Formula, Space group, Theory, Remark, ΔH_f [eV atom⁻¹]
strontium hexafluoroplumbate, "Fm-3m, #225", SCAN+rVV10, -, -2.86
Ag2SiSnSr, "I4mm, #107", r2SCAN meta-GGA, -, -0.32
OSc4Se3, "Cmmm, #65", HSE06 hybrid DFT, -, -1.90
Bi2S2Te, "I4/mmm, #139", SevenNet-0 (machine-learned potential), -, -0.17
LuTlS2, R-3m, TPSS, doubtful: it includes the strain energy of another functional's geometry, -1.56
Al2Se3Te2Zn2, "P-3m1, #164", SCAN, doubtful: it includes the strain energy of another functional's geometry, -0.56
CdPd6V3Zn2, "Cmmm, #65", DFT (PBEsol), -, -0.35
NaAgTiF6, P312, DFT-LDA, -, -2.88
MoB3, R-3m, DFT (PBEsol), -, -0.35
MnFe3, Pm-3m, r2SCAN meta-GGA, -, 0.13
Sr2SnSe3, P-3m1, r2SCAN meta-GGA, -, -1.69
Au3Bi2CsNa2, "R-3m, #166", r2SCAN meta-GGA, -, -0.39